Task: estimate the r2SCAN result for a (010) thin film of Cu5Sb (about 8 Å thick).
Answer: workfunction 4.41 eV

Q: What does r2SCAN give for the (110) surface of Pt5Pd3 (P4/mmm) (5.9 Å film)?
A: The workfunction is 5.44 eV.

Task: estimate the HISS result for a (11-20) thin film of AlGa2Ni2 (about 8 Å thick (on the ordered crystal's own axes), with Sn for the outermost Al).
Answer: workfunction 4.83 eV

Task: estimate the mBEEF result for the (010) surface of Ta3Mo2Rh (Cmmm) (20.1 Å film).
Answer: workfunction 4.78 eV

Q: What does HSE03 give for the (001) surface of AuAl8 (I4/mmm) (4.0 Å film)?
A: The workfunction is 4.42 eV.

When Au (Fm-3m) is measured, the work function is 5.31 eV (photoelectric).
Task: estimate the HSE03 result for a (11-20)-oriented surface of 2H-gold (8.5 Å film) (remark: doubtful).
Answer: workfunction 4.93 eV

Task: estimate the PBEsol result for a (110) thin film of PbPtHf (about 11 Å thick, with Ge for the outermost Pb).
Answer: workfunction 4.16 eV

Q: What does HSE06 give for a (110)-oriented surface of NbZr3HfN5 (No. 107) (6.8 Å film)?
A: The workfunction is 2.15 eV.

Task: estimate the HSEsol result for the (10-10) surface of FeCo3Ni8 (P-31m) (7.4 Å film) (remark: doubtful: the cells may be in different spin or electronic states, so their differences needn't come from the stated change).
Answer: workfunction 4.30 eV

Q: What does WC give for a (100)-oriented surface of AgAu2 (No. 63) (10.2 Å film)?
A: The workfunction is 4.84 eV.

Q: What does LDA give for a (100)-oriented surface of VTe4 (No. 124) (19.1 Å film)?
A: The workfunction is 4.89 eV.

Task: estimate the v2-sregTM result for a (110)-oriented surface of Zn3Zr2 (No. 43) (7.7 Å film).
Answer: workfunction 3.40 eV